With DD-r²SCAN, we obtain for the Vac<sub>Si</sub>-B<sub>Si</sub> complex in 4H-silicon carbide (on the hexagonal site of Si and the hexagonal site of Si, net spin 3 μB at charge -2 and 2 μB at charge -3, in a metastable form at charge -3) (remark: the spin is unsure; the pair isn't bound at some charges; such values missed their lab check) an energy released on relaxing charge state -2 from the equilibrium geometry of charge state -3 to its own of 0.36 eV, a S (q = -2, from the q = -3 geometry) of 5.2, an effective phonon energy ħΩ in charge state -2, along the -2/-3 configuration coordinate of 60 meV, an energy released on relaxing charge state -3 from the equilibrium geometry of charge state -2 to its own of 0.37 eV, a S (q = -3, from the q = -2 geometry) of 5.0 and an effective phonon energy ħΩ in charge state -3, along the -2/-3 configuration coordinate of 65 meV.
Calculations on a Li<sub>Ga</sub> center in gallium nitride (net spin 2 μB at charge 0 and 1 μB at charge -1) with DD-r²SCAN (remark: from an extrapolated curve; such values missed their lab check) yield an energy released on relaxing charge state 0 from the equilibrium geometry of charge state -1 to its own of 0.57 eV and a S (q = 0, from the q = -1 geometry) of 14.